## Ti$_3$Mn$_2$Rh (P4/mmm, No. 123)
r2SCAN meta-GGA results
magnetisation μ$_{0M}$: 0.092 T
spin polarisation at the Fermi level: -64 %

## double perovskite La$_2$ZnPtO$_6$
r2SCAN meta-GGA results
electron effective mass m*: 1.20 m₀

## Mg$_2$IrSi (P6$_3$/mmc, No. 194)
r2SCAN meta-GGA results
average interband dielectric loss factor ε″ over the 800–2500 nm band: 8.1

## Nb$_2$Ga$_5$ (P4/mbm, No. 127)
r2SCAN meta-GGA results
B$_0$: 121 GPa

## RhGe$_2$ (C2/m, No. 12)
r2SCAN meta-GGA results
average Rh Bader charge: -0.60 e
average Ge Bader charge: 0.30 e

## Mn2V3Sb(PO4)6 (P1)
r2SCAN+U results
⟨V$_{Bader}$⟩(Mn): 11.8 Å³
⟨V$_{Bader}$⟩(V): 7.8 Å³
⟨V$_{Bader}$⟩(Sb): 8.7 Å³
⟨V$_{Bader}$⟩(P): 2.8 Å³
⟨V$_{Bader}$⟩(O): 15.5 Å³

## Cu2Mg(PO4)2 (P1)
HSE06 hybrid DFT results
size of the largest magnetic moment inside any copper atomic sphere: 0.80 Bohr magnetons

## Ca2TiVO6 (C2/m)
r2SCAN+U results
magnetic ordering temperature in the mean-field approximation: 47 K
Weiss temperature θ$_W$: -37 K
spin-wave bandwidth: 27 meV
maximum spin-wave velocity: 15 km/s

## UK$_2$CsF$_8$ (I4/mmm, no. 139)
r2SCAN+U results
density of states effective mass for electrons: 25 m₀
effective density of states in the conduction band at room temperature: 3.1e+21 cm⁻³
energy separation to the next conduction band of the same spin: 0.00 eV
energy separation to the opposite-spin conduction band minimum: 0.72 eV
hole DOS mass m$_{dh}$: 25 m₀
VB effective density of states at room temperature: 3.1e+21 cm⁻³

## CaPt$_3$Al$_2$ (P6/mmm, No. 191)
r2SCAN meta-GGA results
G: 81.2 GPa
Young's modulus (Y): 206 GPa
Poisson's ratio: 0.27
mass per unit volume: 10.7 g/cc
bulk modulus: 146 GPa
A$_U$: 0.10

## CsBiMo$_2$O$_8$ (P-3, No. 147)
r2SCAN meta-GGA results
formation energy from the elements: -2.03 eV atom⁻¹

## Y$_3$CoGa$_5$ (P-62m, No. 189)
r2SCAN meta-GGA results
unscreened Drude plasma energy: 2.98 eV
minimum unscreened plasma energy over polarizations: 2.80 eV
first (lowest) plasmon energy: 14.32 eV
solar absorptance of an opaque sample: 46 %
visible light transmittance of a 10 nm film: 21 %
width of the energy range where the principal components of Re ε differ in sign: 0.00 eV

## PdBi (P63/mmc)
r2SCAN meta-GGA results
real part ε$_1$ of the complex permittivity for 633 nm light: -15
ε$_2$ at 633 nm: 15

## BaSrZr2O6 (Cmmm)
r2SCAN meta-GGA results
B$_0$: 157 GPa

## SrLa$_5$In$_3$ (P-62m, No. 189)
r2SCAN meta-GGA results
⟨V$_{Bader}$⟩(Sr): 22.8 Å³
⟨V$_{Bader}$⟩(La): 29.3 Å³
⟨V$_{Bader}$⟩(In): 44.6 Å³

## YZrNbN$_3$ (P2$_1$/m, No. 11)
HSE06 hybrid DFT results
computed energy band gap: 0.00 eV